Task: estimate the r2SCAN + Landauer transport result for the asymmetrical tilt boundary (-5 9 -4)/(-18 7 11) in face-centered cubic iridium, tilt axis [111], misorientation 56.4° (remark: this method missed its lab check; may depend on the cell's size; may not be converged).
Answer: specific resistance 0.618 fΩ m², 1 − T̄ for electrons incident from the (-5 9 -4) grain (T̄ = mean transmission probability) 55.2 %, 1 − T̄ for electrons incident from the (-18 7 11) grain (T̄ = mean transmission probability) 55.4 % and specific Landauer conductance (per unit area) 0.8945 ×10¹⁵ S/m²

Task: estimate the PBEsol + SOC + Landauer transport result for the Σ37 (743)[-111] symmetric tilt grain boundary in bcc W (remark: the same calculation in r2SCAN missed its lab check; may depend on the cell's size).
Answer: specific resistance 1.31 fΩ m², ⟨R⟩, average electron reflection probability 50.5 % and specific Landauer conductance (per unit area) 0.3862 ×10¹⁵ S/m²